Calculated properties

[DFT (LDA)] alpha-ruthenocene (C10H10Ru), +3% [100]/[001] shear strain: theoretical band gap = 3.3 eV
[CAM-B3LYP] Nb13CuO33 (C2/m, No. 12), (100) in-plane biaxial strain of +3% (remark: doubtful: the k-mesh, or the interpolation on it, may be too coarse): theoretical band gap = 6.0 eV
[DFT-HSE06] Pt2BaP (I41/amd, No. 141): theoretical band gap = 0.0 eV
[DFT-PBEsol] ordered Cd0.2Hg0.8S (I-4, No. 82): theoretical band gap = 0.0 eV